Simulation summary

Q: What does r2SCAN give for ScAsO$_{3}$ [R3m, No. 160] (at T = 300 K)?
A: The third-order force as a percentage of the second-order force for classical thermal displacements is 14, the four-phonon percentage of the total scattering rate of heat-carrying phonons is 8 and the percentage contribution of tunneling to thermal conductivity is 1.

Task: estimate the r2SCAN result for Pt$_{5}$MgAs [P4/mmm, No. 123].
Answer: maximum phonon energy 35 meV

Task: estimate the r2SCAN+rVV10 result for Mg2ZnBi2 [Ibam].
Answer: rms vibrational amplitude of Mg in the a direction at 298 K 0.148 Å, rms vibrational amplitude of Mg in the b direction at 298 K 0.160 Å, 298 K rms displacement ⟨u_c²⟩^(1/2) of magnesium atoms 0.142 Å, rms vibrational amplitude of Zn in the a direction at 298 K 0.132 Å, rms vibrational amplitude of Zn in the b direction at 298 K 0.157 Å and 298 K rms displacement ⟨u_c²⟩^(1/2) of zinc atoms 0.148 Å

Task: estimate the r2SCAN+SOC result for holes in SnRb$_{4}$O$_{4}$ [P$\bar{1}$, No. 2] (remark: The holes are so heavy that they may hop rather than move in bands, which the calculation assumes).
Answer: thermopower S with 1e+18 carriers/cm³ at room temperature 697 μV K⁻¹, thermopower S with 1e+19 carriers/cm³ at room temperature 499 μV K⁻¹, thermopower S with 1e+20 carriers/cm³ at room temperature 303 μV K⁻¹ and thermopower S with 1e+21 carriers/cm³ at room temperature 118 μV K⁻¹

Q: What does r2SCAN give for YAsO$_{3}$ [R3m, No. 160] (at T = 600 K)?
A: The heat-carrier mean free path (median) is 25 nm, the thermal-conductivity-weighted median phonon group velocity is 2.4 km s⁻¹ and the median relaxation time of heat-carrying phonons is 7.9 ps.

Q: What does r2SCAN give for CdMg$_{3}$O$_{4}$ [Cmmm, No. 65]?
A: The low-frequency dielectric constant is 13.6.

Task: estimate the r2SCAN and r2SCAN+rVV10 result for W$_{2}$SeS$_{3}$ [Pm, No. 6].
Answer: RI for light linearly polarised in the direction θ = 0° (from z), φ = 0° (from x) 2.388, refractive index for polarisation parallel to the a-axis 3.688 and refractive index for light polarized along the b axis 3.691

Task: estimate the r2SCAN+rVV10 result for Ba$_{3}$TeSe$_{2}$ [P$\bar{3}$m1, No. 164] (at T = 300 K).
Answer: lattice thermal conductivity along the a axis within a single 100 nm grain 3.7 W/(m·K), b-axis lattice thermal conductivity of a single 100 nm grain 3.7 W/(m·K) and κ$_{L}$ along c in a single 100 nm grain 3.9 W/(m·K)

Task: estimate the r2SCAN+U result for V$_{2}$TaTiO$_{6}$ [P1, No. 1] (at T = 300 K).
Answer: heat-carrier mean free path (median) 85 nm, thermal-conductivity-weighted median phonon group velocity 3.3 km s⁻¹ and median relaxation time of heat-carrying phonons 21 ps

Q: What does r2SCAN give for Mg$_{6}$SeS$_{5}$ [C2/m, No. 12]?
A: The rms vibrational amplitude of S in the a direction at 298 K is 0.082 Å, the rms vibrational amplitude of S in the b direction at 298 K is 0.082 Å and the 298 K rms displacement ⟨u_c²⟩^(1/2) of sulfur atoms is 0.082 Å.

Task: estimate the HSE06+SOC result for holes in SiSeS [Ima2, No. 46].
Answer: thermopower S with 1e+18 carriers/cm³ at room temperature 634 μV K⁻¹, thermopower S with 1e+19 carriers/cm³ at room temperature 437 μV K⁻¹, thermopower S with 1e+20 carriers/cm³ at room temperature 248 μV K⁻¹ and thermopower S with 1e+21 carriers/cm³ at room temperature 86 μV K⁻¹

Task: estimate the r2SCAN+rVV10 result for Sr5Sn2As6 [Pbam].
Answer: one-dimensional r.m.s. amplitude of vibration of strontium atoms at 0 K 0.045 Å, one-dimensional r.m.s. amplitude of vibration of tin atoms at 0 K 0.038 Å and one-dimensional r.m.s. amplitude of vibration of arsenic atoms at 0 K 0.044 Å

Task: estimate the r2SCAN result for La2MgPdO6 [P21/c] (at 600 K).
Answer: κ$_{L}$ along a 2.6 W/(m·K), b-direction phonon thermal conductivity k$_{ph}$ 2.2 W/(m·K) and κ$_{L}$,c 2.6 W/(m·K)

Task: estimate the r2SCAN result for Cu$_{2}$Bi$_{2}$O$_{2}$TeSe [P4mm, No. 99].
Answer: calculated smallest direct gap 0.33 eV and calculated E$_{g}$^SOC 0.00 eV

Q: What does r2SCAN+U give for CrNb$_{3}$P$_{6}$O$_{24}$ [R3, No. 146]?
A: The averaged Cr self-IFC is 375 N/m, the averaged Nb self-IFC is 570 N/m, the averaged P self-IFC is 991 N/m and the averaged O self-IFC is 363 N/m.

Q: What does r2SCAN+SOC give for holes in AgLaO$_{3}$ [Pbcm, No. 57] (remark: The undoped crystal's own electrons and holes change the coefficient by 10 μV/K or more up to 10¹⁸ per cm³ at 900 K, and the second set's often at heavier doping and lower temperature too. Those values hang on the gap, and on giving electrons and holes the same relaxation time. r2SCAN usually makes a gap too narrow. HSE06 gives these bands a gap of 2.71 eV)?
A: The thermopower S with 1e+18 carriers/cm³ at 900 K is 790 μV K⁻¹, the thermopower S with 1e+19 carriers/cm³ at 900 K is 609 μV K⁻¹, the thermopower S with 1e+20 carriers/cm³ at 900 K is 411 μV K⁻¹ and the thermopower S with 1e+21 carriers/cm³ at 900 K is 216 μV K⁻¹.